DFT results

Compound & Case & Method & Remark & C_Q(⁷¹Ga) [MHz] \\
\hline
a-InGaZnO4 obtained at a quenching rate of 270 K ps⁻¹ & Ga atom (bonded to 4 O at 1.82 to 1.91 Å), defect-free, quenched sample 1 & r2SCAN with semicore states & such values missed their lab check; a learned potential made the glass & 19.9 \\